Simulation summary

| Formula | Case | Theory | Remark | Ground-state QTAIM charge of Ru [e] | Atoms-in-molecules (AIM) charge on Ru with the core vacancy present and its charge counted [e] |
|---|---|---|---|---|---|
| clean Ru(0001) surface | surface Ru atom (bonded to 9 Ru, and to Si of the adsorbate; level with the adsorbate-free surface's top heavy atom; one of 2 alike) beside intact adsorbed SiH2, surface concentration Γ = 0.99 nm⁻² | r²SCAN on r²SCAN+rVV10 geometries | partly dissociated, with a bond stretched by over 18%; at best metastable, as a reacted form is lower | -0.24 | -0.51 |
| clean (110) surface of RuAl | surface Ru atom (bonded to H, 6 Al and 4 Ru, and to C of the adsorbate; 0.1 Å above the adsorbate-free surface's top heavy atom) beside reacted SiMe3F (split into C2H6FSi (on Ru) and CH3 (on Ru)), surface concentration Γ = 1.00 nm⁻² | r²SCAN on r²SCAN+rVV10 geometries | other products may be lower | -1.64 | -1.50 |